First-principles data

formula & space group & case & method & remark & electron affinity [eV] & experimental value \\
\hline
CsYbS2 & R-3m & (11-20) surface, 7.9 Å film & PBEsol & 4f levels left out & 1.89 & - \\
(001)-oriented BrCs$_{2}$I$_{3}$Pb surface & Immm, no. 71 & d$_{slab}$ = 9.5 Å & PBEsol & - & 3.21 & - \\
(010)-oriented GaNbO$_{4}$ surface & Pnc2, no. 30 & d$_{slab}$ = 9.3 Å & LDA & - & 5.74 & - \\
Bi2Te3 & Pnma & sheet, 1 layer & r2SCAN+rVV10 & - & 4.13 & Bi2Te3 (R-3m): electron affinity = 5.2 eV \\
(110)-oriented CdMgTe$_{2}$ surface & Pmc2$_{1}$, no. 26 & d$_{slab}$ = 4.0 Å & BLYP+D3(BJ) & - & 2.83 & - \\
(110)-oriented Cs$_{2}$STe$_{2}$Zn$_{2}$ surface & C2/m, no. 12 & d$_{slab}$ = 12.4 Å & PBEsol & - & 1.67 & - \\
PtS2 & Pbca & sheet, 3 layers & sX-LDA & - & 4.04 & - \\
AtCaF & - & ultrathin sheet & GAM & - & 2.52 & - \\
(111)-oriented vacancy-ordered double perovskite Br$_{6}$Cs$_{2}$Te surface & Fm-3m, no. 225 & d$_{slab}$ = 18.8 Å & HSE06 & - & 3.49 & - \\
La2Se3 & P21/m & (100) surface, 8.2 Å film & LDA & - & 4.21 & - \\
Mo$_{2}$STe$_{3}$ & - & point defect Se$_\text{Te}$ (site 2 of 3) in a sheet, site fraction 1/18 & SOGGA & doubtful & 4.15 & - \\
RbCdGeAs2 & P-1 & (001) surface, 12.2 Å film & r2SCAN & - & 2.86 & - \\
PtS$_{6}$SnTi & R3, no. 146 & ultrathin sheet, layer number N = 1 & HSEsol & doubtful & 5.38 & - \\
FO$_{3}$PSn & P2$_{1}$/c, no. 14 & ultrathin sheet, 2-layer stack & rVV10 & - & 3.40 & - \\
(110)-oriented Ag$_{3}$F$_{8}$Zn$_{2}$ surface & C2/m, no. 12 & d$_{slab}$ = 11.1 Å & HSE06 & - & 7.96 & - \\
AsGa$_{2}$In$_{2}$P$_{3}$ & - & (11-20)-oriented slab, with a thickness of about 10 Å, orientation given in the ordered crystal's own axes & PBEsol & - & 3.90 & - \\